Computed values

Calculations on Ba2S (space group P4/nmm) with r²SCAN+rVV10 yield a states at Fermi level of 0.53 per eV per atom and an unenhanced Sommerfeld coefficient of 3.75 mJ/(mol K²).